Calculated properties

We ran MN15-L on Cd2Al2Te5 [P-3m1] and found that its electron effective mass m* is 0.26 mₑ.